Simulation summary

| Crystal | Case | Functional | Remark | Nuclear quadrupole coupling constant C_Q of ¹⁷O [MHz] |
|---|---|---|---|---|
| InGaZnO$_{4}$ in the amorphous state | O atom (bonded to 1 In, 1 Ga and 1 Zn; 3.07 Å from the defect) at an O vacancy (charge 0; the missing O was bonded to 1 Ga and 3 Zn; nearest metals Ga at 1.5 Å, Zn at 1.5 Å, Zn at 2.6 Å, Zn at 2.7 Å and Ga at 3.6 Å) | LAK on r2SCAN geometries | such values missed their lab check; a learned potential made the glass | 4.71 |